Simulation summary

| Crystal | Space group | Theory | Remark | Result | lab value |
|---|---|---|---|---|---|
| BaCaMgCd6P6 | P312 | r²SCAN, over all directions | - | mean electron mass 0.18 electron masses | - |
| Rb3K3BaHfNb6O21 | P1 | DD-r²SCANH with spin-orbit coupling | - | calculated band gap 4.35 eV | - |
| orthorhombic Cr2O3 (chromium sesquioxide) | #61 | HSE06, on the structure from r²SCAN+U, of the electrons alone, at long wavelengths | - | refractive index in HSE06 2.316; birefringence in HSE06 0.041 | Cr2O3 (R-3c): refractive index 2.5 (at 589.3 nm, 293 K) |
| tetragonal Al11Mn13Cu4Te32 | #81 | r2SCAN | the magnetic order is undecided | net moment 0.07 μB per atom | - |